[hybrid DFT (HSE06)] Cu2CdGeS2Te2 (Fmm2), neutral S interstitial, 32-atom cell, from the pure elements (remark: doubtful: it includes the strain energy of another functional's geometry): formation energy E_f = 1.50 eV
[r2SCAN+D3(BJ)-ATM] InAl3As4 (P-4m2), neutral In_As (site 2 of 5), 32-atom supercell, referenced to the pure elements (remark: doubtful: it includes the strain energy of another functional's geometry): formation energy E_f = 2.80 eV
[rVV10] In8Te4Se3S (Pm), neutral Te vacancy (site 1 of 4), 32-atom cell, from the pure elements: formation energy E_f = 1.72 eV
[TM] In4GaAlSb6 (P3m1), neutral V_Sb (site 4 of 6), 36-atom supercell, referenced to the pure elements (remark: doubtful: it includes the strain energy of another functional's geometry): formation energy E_f = 2.56 eV